{"formula": "amorphous InGaZnO4", "case": "O atom (bonded to 4 Zn; 3.13 Å from the defect) at an O vacancy (charge 0; the missing O was bonded to 1 In, 1 Ga and 1 Zn; nearest metals Ga at 1.7 Å, Zn at 1.8 Å, In at 2.4 Å, Zn at 3.2 Å and In at 3.4 Å)", "xc": "HSE06 on r2SCAN geometries", "remark": "such values missed their lab check; a learned potential made the glass", "quadrupole coupling C_Q of ¹⁷O [MHz]": -1.83}